DFT results

crystal  case  method  remark  shortest P-Si distance from the solute [Å]  shortest P-Al distance from the solute [Å]  shortest P-Sc distance from the solute [Å]  Bader charge of the P solute [e]  Hirshfeld magnetic moment of the P solute [μB]  Voronoi volume of the P solute [Å³]
P-for-Al substitution at the Al3Sc(111)‖3C-SiC(111) (Si-terminated) coincidence interface  site of lowest segregation energy, one solute atom per 1.16 nm², near-coincidence match of 4:13 surface cells, in-plane rotation 13.9°, misfit accommodated by straining SiC 4.1% and 4.1%  r2SCAN meta-GGA  an idealized interface, with no sites tried inside the SiC  2.29  2.48  2.74  -2.00  0.00  17.7